Calculated properties

Crystal; Space group; Case; Method; Remark; Result
ordered ZnSe0.25S0.75; No. 215; substitutional vanadium impurity at the Zn site, chemically ordered alloy; r2SCAN meta-GGA; -; "vanadium Bader net charge at a total defect charge of +1 1.52 e; vanadium Bader net charge at a total defect charge of 0 1.30 e"
aminated m-HfO2(001) with 3.8 bridging NH2/nm² and 3.8 bridging OH/nm²; -; "surface N atom (bonded to 2 H, and to C of the adsorbate; donating an H bond to O; 1.7 Å above the adsorbate-free surface's top heavy atom) beside reacted W(CO)6 (turned into C6H2NO6W (with NH2 from the slab, on Hf)), at a coverage of 0.95/nm²"; HSE06 ΔSCF on r²SCAN+rVV10 geometries; "its lab check passed, but had no case like this; the surface is metastable, as it has a lower form; other products may be lower"; E_B(N 1s) (adsorbate-free surface E_vac = 0, calibrated to one experimental line) 404.33 eV
bare Ge(100), with buckled dimers (p(2×2)); -; "band of the umbrella of CH3 bonded to C (mixed with the wag of CH2 bonded to C and N; 4 modes per cell) at the reacting site after the step Hf(NEtMe)4 → Hf(NEtMe)3* + NEtMe*, 1.3 nm² cell"; rev-vdW-DF2; "not checked against measurements; the product may have lower forms"; IR intensity per cell with the field normal to the surface 1.5 km/mol
amorphous mixed oxide of indium, gallium and zinc in the atomic proportions 10:1:1; -; "In atom (with a share of the trapped electrons; neighbours O at 2.06, 2.15, 2.30 and 2.40 Å; H at 1.75 Å; nearest metal Ga at 3.24 Å; 1.75 Å from the defect) at an O vacancy with one H 2.7 Å away (charge -1; as H on metal; the missing O was bonded to 3 In; the metals nearest to the vacant site are Ga at 1.6 Å, In at 2.1 Å, In at 2.1 Å, In at 2.2 Å and In at 3.9 Å)"; LAK ΔSCF on r²SCAN geometries; "not checked against measurements; a learned potential made the glass; it may ionize in a larger cell; metals trap two of the electrons, and in HSE06 such forms are almost never as stable as charge +1; without the cell's charged background, about 0.2 eV higher per unit of positive charge"; In 3d BE shift vs. mean In BE of the defect-free film -0.06 eV
bare WC(0001), ending in W; -; ordered monolayer of the phosphonic acid C18H39O3P (R-PO(OH)2 → RPO3H* + ½ H2, R = octadecyl), 3.42 molecules/nm², 1 per cell; rev-vdW-DF2; -; "no. of gauche bonds in tails 0 per cell; average number of molecule–surface bonds 3 per molecule; average adsorbate–substrate bond length d(O–W) 2.28 Å"
near-interface Ga dangling bond backed by three N, SiO2 on GaN(1-100); -; 0.7 Å into the GaN from interface 2, total charge 0, reaction: Ga• + HF → Ga-F + H; RPBE; "one path at one site in one model; an end point may not be fully relaxed; more than one step, with one saddle converged; not checked against measurements"; "forward activation energy 1.60 eV; activation energy of the reverse reaction 0.40 eV"
the aqueous cleavage of the Si-Ge bond of Si(OH)3-GeH3 (a cluster model of SiGe) by water (helped by H3PO4); -; 3 further explicit waters, etchant at 1 mol/L, associative path; r²SCAN-D4/SMD//B3LYP-D4; this method missed its lab check; G_rel of the product complex (25 °C, reference: infinitely separated reactants) -69.3 kJ/mol
MoF6* → MoF5* + F* on Cl-precovered, Si-terminated Mo3Si(110) (7.4 Cl/nm²); -; 1.35 nm² surface supercell; harmonic transition-state theory on rev-vdW-DF2; "this method missed its lab check on clean surfaces' barriers; the layer rearranges into a higher form than its reference, and a lower one may exist; any barrier to entering the layer is left out; may be too fast, as any rise to the separated fragments isn't counted"; decadic logarithm of the reactive sticking coefficient at 300 °C in the absence of blocking by the layer 0.0
SiHBr3(ads) → SiHBr2(ads) + Br(ads) on hexagonal MoSi2(10-11) (Si termination); -; -; harmonic transition-state theory on rev-vdW-DF2; "this method missed its lab check on barriers; the surface itself rearranges; a bond is so stretched that an adsorbate may be little more than its pieces; the saddle is mainly another motion than the bond's breaking; further bonds break past the saddle"; log10 k_b (s⁻¹ per site, unit coverages) at 300 °C -0.8
a shorted capacitor of polar (Pca21) Hf0.5Zr0.5O2 (001) on Ti-ended TiN(111) and under Au(111); -; 8 cation planes thick, ordered alloy, rock-salt TiN and fcc Au strained to fit the film, abrupt single-domain model, polarization counted from cubic fluorite, at the top electrode; r²SCAN+rVV10; "this method missed its lab check; an electrode reconstructed; includes any change in the interface's bonding"; "electron barrier change ΔΦ_n upon polarization switching (away from the electrode minus toward it) -1.13 eV; λ_eff -0.091 Å"
HfO2/SiO2 on Si(001); -; "Si atom (bonded to 1 H at 1.60 Å, 2 O at 1.67 to 1.75 Å and 2 Si at 2.32 to 2.38 Å; bonded to the added H; 0.5 Å into the Si from the Si/SiO2 interface at the channel's upper face) at interstitial H (charge -1; 0.9 Å into the Si from the Si/SiO2 interface at the channel's upper face) in a stack"; HSE06 ΔSCF; "atoms' shifts narrowly missed their lab check; one small model of the interface; the frozen core made Si's shifts 12% too large in test molecules"; XPS binding-energy shift of Si 2p from the same atom's defect-free value -1.19 eV
diffusion of the interstitial O along the coincidence interface of C54 TiSi2(001) with Si-terminated 3C-SiC(111); -; matched at 3:7 surface cells, rotated by 10.7°, SiC strained by 1.6% and 1%, with a the shortest axis and c the longest; RPBE; "the same calculation in r2SCAN missed its lab check; an idealized interface"; E_seg relative to the same defect in bulk TiSi2 (negative = bound) -2.28 eV
monoclinic (P21/c) HfO2 with Na on 6.25% of the cation sites and compensating vacancies on 4.69% of the O sites; -; stress-free, one quasi-random Hf30Na2O61 cell; HSE06 on r²SCAN+rVV10 geometries; not checked against measurements; "highest occupied state relative to that of the ferroelectric Pca2_1 phase (anion alignment) 0.05 eV; CBM position referenced to the CBM of the polar Pca21 phase, using anion alignment -0.28 eV"
hydroxylated monoclinic ZrO2(-111), with 4.5 bridging OH per nm²; -; "O atom (bonded to C; one of 2 alike) of intact adsorbed tricarbonyl(1,3-cyclohexadiene)ruthenium, coverage 0.75 per nm²"; PBEsol ΔSCF on r²SCAN+rVV10 geometries; its lab check passed, but had no case like this; "E_B(O 1s) (adsorbate-free surface E_vac = 0, calibrated to one experimental line) 538.80 eV; O 1s core-level shift with respect to the substrate line 3.97 eV"
γ-polytype InSe (R3m) where P occupies 6.25% of the Se sites, dopant density 1.1 × 10²¹ cm⁻³; -; bulk vdW solid, neutral dopant array, 3-fold In-coordinated site in the lower half of the layer (z), undoped-host lattice parameters from r2SCAN+rVV10, site point group 3m, SOC off; LAK on r²SCAN+rVV10 geometries; "not checked against measurements; another form is close in energy, and other methods may prefer it"; penetration of the Fermi level into the valence band of the impurity-free host with as many holes in a uniform negative background 0.461 eV
inward transport of H at the Al-terminated γ-TiAl(110) surface; -; indices of the four-atom cell, the most weakly bound atom of an adsorbed layer of 10.2 H atoms/nm² (7 per cell), with the others left on the surface, from its most stable site up to 2.15 Å deep to that 2.15 to 5 Å deep; RPBE on rescaled rev-vdW-DF2 geometries; not checked against measurements; energy barrier for the entire pathway, neglecting zero-point vibrational energy 0.42 eV